formula; symmetry; case; functional; remark; result
Tl₂PdCl₄; P4/mmm, no. 123; -; r2SCAN+rVV10; -; "root-mean-square displacement of Tl along one axis at 0 K 0.047 Å; root-mean-square displacement of Pd along one axis at 0 K 0.045 Å; root-mean-square displacement of Cl along one axis at 0 K 0.063 Å"
C7H7KO6S; P-1; -; r2SCAN+rVV10; without LO-TO splitting; highest phonon wavenumber at q = 0 (without LO–TO splitting) 3628 1/cm
LiLa2IrO6; P21/c; -; DFT (r2SCAN); -; "vibrational free energy at 50 K 59 meV/atom; vibrational free energy at 100 K 57 meV/atom; vibrational free energy at 200 K 46 meV/atom; vibrational free energy at 298 K 27 meV/atom; vibrational free energy at 600 K -69 meV/atom; vibrational free energy at 1000 K -252 meV/atom"
Mg₂MnN₂; C2/m, no. 12; evaluated at temperature T = 600 K; DFT (r2SCAN); -; "cubic anharmonic force as a percentage of the harmonic force at classical thermal displacements 22; percent of heat-carrying phonon scattering due to four-phonon processes 14; wave-like tunneling share of κ_L in percent 7"